PBE run on U3TiSb5 [P63/mcm] finished: largest site-resolved magnetic moment = 2.29 Bohr magnetons, μ0M = 0.41 T, absolute DOS spin polarization at EF = 90 %, energy change from FM to the most stable non-FM ordering = 31 meV per magnetic atom